compound; space group; system; method; remark; result
3C-carborundum; -; lithium atom occupying a carbon lattice site, q = +3, Li displaced from the lattice site on relaxation, similar to a vacancy–interstitial complex, without phonon–carrier scattering; HSE06 (partly with r2SCAN force constants) + T-matrix and Boltzmann transport; "the same calculation in r2SCAN missed its lab check on dopants that give free carriers; the defect's scattering is probably a little low; may not be converged in the phonon mesh; from a small supercell, whose images affect the defect strongly"; "threshold defect concentration (lowering the lattice thermal conductivity at 300 K by 10%) 2.4e+18 cm⁻³; threshold defect concentration (lowering the lattice thermal conductivity at 300 K by 50%) 5e+19 cm⁻³"
zinc-blende gallium(III) arsenide; F-43m; bromine atom occupying an arsenic lattice site, q = +2, no scattering by free electrons or holes; HSE06 (partly with r2SCAN force constants) + T-matrix and Boltzmann transport; "the same calculation in r2SCAN missed its lab check on dopants that give free carriers; the defect's scattering is probably a little low"; "threshold defect concentration (lowering the lattice thermal conductivity at 300 K by 10%) 9.2e+18 cm⁻³; threshold defect concentration (lowering the lattice thermal conductivity at 300 K by 50%) 1.3e+20 cm⁻³"
diamond (carbon); -; substitutional fluorine atom, charge state q = 0, spin S = 1/2; PBEsol (partly with r2SCAN force constants) + T-matrix and Boltzmann transport; "the same calculation in r2SCAN missed its lab check; leaves out scattering by the defect's spin or reorientation; from a small supercell, whose images affect the defect strongly"; "threshold defect concentration (lowering the lattice thermal conductivity at 300 K by 10%) 1.7e+18 cm⁻³; threshold defect concentration (lowering the lattice thermal conductivity at 300 K by 50%) 2.3e+19 cm⁻³"
α-Al2O3; R-3c; H on O's site, charge -1, H relaxed off the site, like an interstitial beside a vacancy, no free-carrier scattering, averaged over directions; HSE06 (partly with r2SCAN force constants) + T-matrix and Boltzmann transport; "the same calculation in r2SCAN missed its lab check on dopants that give free carriers; the defect's scattering is probably a little low"; "threshold defect concentration (lowering the lattice thermal conductivity at 300 K by 10%) 3e+19 cm⁻³; threshold defect concentration (lowering the lattice thermal conductivity at 300 K by 50%) 4.7e+20 cm⁻³"
rhombohedral ZnInGaO4 (IGZO); R3m; hafnium atom occupying an indium lattice site, ordered structure, charge state +1, phonon-carrier scattering neglected, directionally averaged; HSE06 (partly with r2SCAN force constants) + T-matrix and Boltzmann transport; "the same calculation in r2SCAN missed its lab check on dopants that give free carriers; the defect's scattering is probably a little low; the real, disordered material conducts heat much less well"; threshold defect concentration (lowering the lattice thermal conductivity at 300 K by 10%) 9.9e+19 cm⁻³
cubic boron monoarsenide; -; silicon atom occupying an arsenic lattice site, q = -1, no scattering by free electrons or holes; PBEsol (partly with r2SCAN force constants) + T-matrix and Boltzmann transport; the same calculation in r2SCAN missed its lab check on dopants that give free carriers; "threshold defect concentration (lowering the lattice thermal conductivity at 300 K by 10%) 1.2e+18 cm⁻³; threshold defect concentration (lowering the lattice thermal conductivity at 300 K by 50%) 1.4e+19 cm⁻³"